Simulation summary

| Compound | System | Method | Remark | Enthalpy at 298 K relative to the separated reactants [kJ/mol] |
|---|---|---|---|---|
| the reactant complex of the gas-phase abstraction Ru(CH2CHCHCH2)(PhEt) + Br → Ru(cyclo[C(CHCH3)CHCHCHCHCH])(CH2CHCHCH2) + HBr | doublet; PhEt: ethylbenzene | PBE0-D3(BJ)//ωB97X-D3(BJ) | not checked against measurements | -124.5 |
| post-reaction complex of the gas-phase ligand exchange Pt(acac)2 + BCl3 → Pt(acac)Cl + BCl2OC(CH3)(CHC(CH3)(O)) | singlet; acac: acetylacetonate | PW6B95-D3(BJ)//ωB97X-D3(BJ) | not checked against measurements | -135.5 |